According to DFT (PBEsol), trigonal Hf₂C (P-3m1) has a Debye temperature (elastic) of 308.9 K.

According to PET-OMat-S (machine-learned potential), monoclinic AgCu₈ (C2/m) has a Debye temperature (elastic) of 303.7 K.

According to DFT (PBEsol), monoclinic Al₂Zr₂Se₃S₃ (Pm) has a Debye temperature (elastic) of 337.9 K.

According to DFT (PBEsol), orthorhombic Ca₂RuCoSn₄ (Amm2) has a Debye temperature (elastic) of 292.4 K.

At the HSE06 hybrid DFT level, monoclinic La₄PTe₂Se (P2/m) shows a Debye temperature (elastic) of 256.4 K.

At the r2SCAN meta-GGA level, tetragonal BeCdSiO₄ (I-4) shows a Debye temperature (elastic) of 526.1 K.

According to DFT (PBEsol), rhombohedral BaLa₂Cu (R-3m) has a Debye temperature (elastic) of 95.83 K.

According to DFT (PBEsol), hexagonal RbBeAs (P6₃/mmc) has a Debye temperature (elastic) of 317.6 K.

At the HSE06 hybrid DFT level, tetragonal Au₂NiSn (P4/mmm) shows a Debye temperature (elastic) of 150.2 K.

According to DFT (PBEsol), Pd2AlPb3 (Fmm2) has a Debye temperature (elastic) of 188.2 K.

According to DFT (PBEsol), monoclinic Na₂CdPbO₄ (P2/m) has a Debye temperature (elastic) of 366.0 K.

According to DFT (PBEsol), orthorhombic TaRh₅ (Cmmm) has a Debye temperature (elastic) of 467.2 K.

At the DFT (PBEsol) level, tetragonal Ba₄PbO₅ (I4/m) shows a Debye temperature (elastic) of 285.9 K.

According to r2SCAN meta-GGA, tetragonal Ga₃N₂As (I-4m2) has a Debye temperature (elastic) of 465.6 K.

According to HSE06 hybrid DFT, monoclinic Pt₂ZnSi₂ (C2/m) has a Debye temperature (elastic) of 335.6 K.

Measurements on Ti0.75Mo0.25 (alloy, bcc (β), Im-3m) find a Debye temperature of 320 K (calorimetric, low-temperature specific heat). At the PET-MAD-S 1.6 (machine-learned potential) level, orthorhombic Ti₃Mo (Cmcm) (remark: doubtful: it relaxed to a cell whose proportions differ from the given one's by over 8%) shows a Debye temperature (elastic) of 337.5 K.

According to HSE06 hybrid DFT, CsRb3P2Br10 (Pmm2) has a Debye temperature (elastic) of 120.5 K.

According to HSE06 hybrid DFT, monoclinic Li₂MgY₃S₆ (C2/m) has a Debye temperature (elastic) of 413.9 K.

According to HSE06 hybrid DFT, Sr2WTiO6 (C2/m) has a Debye temperature (elastic) of 544.2 K.

At the DFT (PBEsol) level, HfMoCo2Si4 (Pmmm) shows a Debye temperature (elastic) of 353.1 K.

At the r2SCAN meta-GGA level, hexagonal VNiSb (P6₃/mmc) (remark: doubtful) shows a Debye temperature (elastic) of 349.8 K.

According to r2SCAN meta-GGA, orthorhombic Zr₃Nb₃Ir₂ (Pmm2) (on the lattice of Ti3Nb3Ir2) has a Debye temperature (elastic) of 365.4 K.

According to HSEsol, PbRuO3 (P21/m) has a Debye temperature (elastic) of 299.0 K.

According to DFT (PBEsol), monoclinic Sc₂InSe₄Cl (C2/m) has a Debye temperature (elastic) of 296.8 K.

At the DFT (PBEsol) level, orthorhombic La₂Pd₂AlInGa₄ (Pmm2) shows a Debye temperature (elastic) of 279.6 K.

At the DFT (PBEsol) level, BaLa2Co (R-3m) shows a Debye temperature (elastic) of 127.3 K.

At the HSE06 hybrid DFT level, orthorhombic tantalum monoboride (Pnma) shows a Debye temperature (elastic) of 598.1 K.

At the DFT (PBEsol) level, orthorhombic gallium orthoarsenate (C222₁) shows a Debye temperature (elastic) of 292.9 K.

At the DFT (PBEsol) level, orthorhombic MgZr₃O (Cmcm) shows a Debye temperature (elastic) of 419.4 K.

According to r2SCAN meta-GGA, Li2MgCdP2 (P-4m2) has a Debye temperature (elastic) of 457.1 K.

As measured, CaF2 (Fm-3m) has a Debye temperature of 470 K (calorimetric, Debye fit near T = 0.3 theta). According to DFT-LDA, cotunnite-type calcium difluoride has a Debye temperature (elastic) of 499.2 K.

According to DFT (PBEsol), orthorhombic Mo₂IrAg₂Pt₃ (Pmm2) (on the lattice of Mo2IrCo2Pt3) has a Debye temperature (elastic) of 363.1 K.